Calculated properties

Task: estimate the HSE06 result for K migration by the interstitial mechanism in SiC (4H, charge +1) (remark: r2SCAN's barrier changed by -0.42 eV from the smaller supercell to the larger, so it may not be converged in the cell's size; At the highest saddle the closed shell isn't the lowest electronic state; r2SCAN's value in the smaller cell, where this and the later corrections are taken, differs from the larger cell's by 0.43 eV; this method missed its lab check).
Answer: E<sub>mig</sub> (within the (0 0 1) plane) 2.14 eV

Task: estimate the r²SCAN with HSE06 band edges result for the point defect Zn<sub>Si</sub> in wurtzite-derived ZnSiN<sub>2</sub> (remark: further charges may be stable).
Answer: (3+/2+) CTL above the VBM 0.09 eV, (3+/2+) CTL below the CBM 4.76 eV, (-/2-) CTL above the VBM 2.02 eV and (-/2-) CTL below the CBM 2.83 eV

Task: estimate the DD-RSH-CAM result for K on Ba's site in Ba2YGaTe5 (Cmc21) (site 4a at 0 0.13 0.36) (remark: further charges may be stable).
Answer: (+/-) CTL above the VBM 0.18 eV and (+/-) CTL below the CBM 1.17 eV

Q: What does r²SCAN with HSE06 band edges give for the point defect Al<sub>In</sub> in indium aluminum oxide In<sub>3</sub>AlO<sub>6</sub> (R-3) (remark: further charges may be stable)?
A: The zero-phonon line (ZPL) for electron capture at q = +1 is 2.58 eV, the lattice relaxation energy for electron capture by the +1 charge state is 1.12 eV, the mean energy of the phonons coupled to electron capture by a center of charge +1 is 57 meV, the lower-bound Huang-Rhys factor for capture of an electron by the defect with charge +1 is 19.7, the classical energy barrier to non-radiative electron capture by the defect in charge state +1 is 0.48 eV and the peak photon energy emitted if electron capture by the +1 charge state is radiative is 1.47 eV.